Computed values

PBEsol predicts that Al$_2$Cu$_2$NbPd$_2$Ti (P$\bar{4}$m2) has a K$_0$ of 170 GPa.

HSE06 gives CsCuPo (P4/nmm) a theoretical electronic band gap of 0.98 eV.

B1WC gives BiSSbSeTe (Cm) (biaxially strained by +1% in the (100) plane) a theoretical electronic band gap of 0.68 eV.

WC gives PdRuZr$_4$ (P4/mmm) a DOS within ~0.2 eV of E$_F$ of 0.843 states/eV per atom.